SrPd2InSn in P4/nmm; DFT-r2SCAN; reflectance (450 nm): 42 %; reflectance (550 nm): 68 %; reflectance (633 nm): 71 %; reflectance (650 nm): 73 %
hexagonal CaZnSn in P6$_{3}$mc; DFT-r2SCAN; reflectance (450 nm): 64 %; reflectance (550 nm): 69 %; reflectance (633 nm): 57 %; reflectance (650 nm): 56 %
tetragonal Hf$_{4}$CuGa in P4/mcc; DFT-r2SCAN; reflectance (450 nm): 46 %; reflectance (550 nm): 50 %; reflectance (633 nm): 55 %; reflectance (650 nm): 56 %
orthorhombic Ca$_{2}$Pd$_{5}$Zn$_{4}$ in Fmmm; DFT-r2SCAN; reflectance (450 nm): 54 %; reflectance (550 nm): 60 %; reflectance (633 nm): 60 %; reflectance (650 nm): 60 %
orthorhombic Zr$_{2}$IrCu in Pmc2$_{1}$; DFT-r2SCAN; reflectance (450 nm): 49 %; reflectance (550 nm): 51 %; reflectance (633 nm): 54 %; reflectance (650 nm): 54 %
tetragonal Pt$_{2}$ZnIn in I4/mmm; DFT-r2SCAN; reflectance (450 nm): 47 %; reflectance (550 nm): 42 %; reflectance (633 nm): 56 %; reflectance (650 nm): 58 %
orthorhombic La$_{3}$Cu$_{4}$Ga$_{4}$ in Immm; DFT-r2SCAN; reflectance (450 nm): 43 %; reflectance (550 nm): 46 %; reflectance (633 nm): 53 %; reflectance (650 nm): 56 %
Mo2Rh9Zn in P4/mmm; DFT-r2SCAN; reflectance (450 nm): 73 %; reflectance (550 nm): 75 %; reflectance (633 nm): 72 %; reflectance (650 nm): 71 %
orthorhombic Mg$_{14}$SiBi in Amm2; DFT-r2SCAN; reflectance (450 nm): 85 %; reflectance (550 nm): 85 %; reflectance (633 nm): 85 %; reflectance (650 nm): 85 %
tetragonal Nb$_{5}$Mo$_{4}$Rh in P4/mmm; DFT-r2SCAN; reflectance (450 nm): 56 %; reflectance (550 nm): 60 %; reflectance (633 nm): 65 %; reflectance (650 nm): 66 %
hexagonal InBi in P6$_{3}$/m; r2SCAN+rVV10; reflectance (450 nm): 76 %; reflectance (550 nm): 76 %; reflectance (633 nm): 73 %; reflectance (650 nm): 73 %
orthorhombic Y$_{3}$Ru$_{2}$Rh in Cmmm; DFT-r2SCAN; reflectance (450 nm): 36 %; reflectance (550 nm): 44 %; reflectance (633 nm): 49 %; reflectance (650 nm): 50 %
rhombohedral BaAg$_{2}$Au$_{9}$ in R$\bar{3}$m; DFT-r2SCAN; reflectance (450 nm): 47 %; reflectance (550 nm): 57 %; reflectance (633 nm): 63 %; reflectance (650 nm): 63 %
tetragonal Cs$_{3}$Au$_{2}$Br$_{7}$ in I4/mmm; r2SCAN+rVV10; reflectance (450 nm): 11 %; reflectance (550 nm): 7 %; reflectance (633 nm): 16 %; reflectance (650 nm): 19 %
Sc2MnNi9 in P4/mmm; DFT-r2SCAN; reflectance (450 nm): 58 %; reflectance (550 nm): 60 %; reflectance (633 nm): 59 %; reflectance (650 nm): 59 %
Ca2Ni4Ga3Sn in P-4m2; DFT-r2SCAN; reflectance (450 nm): 50 %; reflectance (550 nm): 60 %; reflectance (633 nm): 67 %; reflectance (650 nm): 68 %
orthorhombic TaFeNiRu in Pmmm; DFT-r2SCAN; reflectance (450 nm): 62 %; reflectance (550 nm): 62 %; reflectance (633 nm): 62 %; reflectance (650 nm): 61 %
Rh4SiSb3 in Pm; DFT-r2SCAN; reflectance (450 nm): 47 %; reflectance (550 nm): 51 %; reflectance (633 nm): 50 %; reflectance (650 nm): 50 %
trigonal Ca$_{2}$RuGa$_{6}$ in P$\bar{3}$m1; DFT-r2SCAN; reflectance (450 nm): 58 %; reflectance (550 nm): 62 %; reflectance (633 nm): 65 %; reflectance (650 nm): 65 %
monoclinic K$_{3}$AuI in P2$_{1}$/m; r2SCAN+rVV10; reflectance (450 nm): 13 %; reflectance (550 nm): 23 %; reflectance (633 nm): 18 %; reflectance (650 nm): 17 %
trigonal Ba$_{2}$Ni$_{3}$CuSi$_{2}$ in P3m1; DFT-r2SCAN; reflectance (450 nm): 41 %; reflectance (550 nm): 51 %; reflectance (633 nm): 52 %; reflectance (650 nm): 52 %
NiPt4Cu in P4/mmm; DFT-r2SCAN; reflectance (450 nm): 64 %; reflectance (550 nm): 69 %; reflectance (633 nm): 72 %; reflectance (650 nm): 73 %
trigonal La$_{2}$Zn$_{6}$In in P$\bar{3}$m1; DFT-r2SCAN; reflectance (450 nm): 61 %; reflectance (550 nm): 61 %; reflectance (633 nm): 63 %; reflectance (650 nm): 64 %
SrCaCu in Cmcm; DFT-r2SCAN; reflectance (450 nm): 51 %; reflectance (550 nm): 67 %; reflectance (633 nm): 70 %; reflectance (650 nm): 70 %
cubic ScNiAuZn in F$\bar{4}$3m; DFT-r2SCAN; reflectance (450 nm): 43 %; reflectance (550 nm): 52 %; reflectance (633 nm): 58 %; reflectance (650 nm): 60 %
Mn2NiPtN in P4/mmm; DFT-r2SCAN; reflectance (450 nm): 51 %; reflectance (550 nm): 52 %; reflectance (633 nm): 52 %; reflectance (650 nm): 52 %
rhombohedral SrPtZn$_{2}$ in R$\bar{3}$m; DFT-r2SCAN; reflectance (450 nm): 47 %; reflectance (550 nm): 61 %; reflectance (633 nm): 65 %; reflectance (650 nm): 66 %
rhombohedral Hf$_{2}$Pd$_{3}$Cu$_{3}$ in R32; DFT-r2SCAN; reflectance (450 nm): 49 %; reflectance (550 nm): 54 %; reflectance (633 nm): 54 %; reflectance (650 nm): 54 %
orthorhombic SrRhBi$_{3}$ in Pmn2$_{1}$; r2SCAN+rVV10; reflectance (450 nm): 50 %; reflectance (550 nm): 51 %; reflectance (633 nm): 52 %; reflectance (650 nm): 52 %
orthorhombic Mg$_{5}$Ga$_{2}$ in Ibam; DFT-r2SCAN; reflectance (450 nm): 78 %; reflectance (550 nm): 76 %; reflectance (633 nm): 76 %; reflectance (650 nm): 76 %
cubic Pa$_{2}$Ir$_{6}$B in Fm$\bar{3}$m; DFT-r2SCAN; reflectance (450 nm): 49 %; reflectance (550 nm): 51 %; reflectance (633 nm): 52 %; reflectance (650 nm): 51 %
tetragonal RhIr$_{5}$ in P4/mmm; DFT-r2SCAN; reflectance (450 nm): 76 %; reflectance (550 nm): 75 %; reflectance (633 nm): 75 %; reflectance (650 nm): 76 %